Computed values

At the PBEsol on HSE06 geometries level, a B-for-C substitution (BC) in 4H-silicon carbide (P63mc) (4H, quasi-cubic C site, q = 0, S = 1/2, approx. C1 symmetry) shows an integrated spin density summed over all B sites of 0.24 electrons, an integrated spin density summed over all C sites of 0.57 electrons and an integrated spin density summed over all Si sites of 0.19 electrons.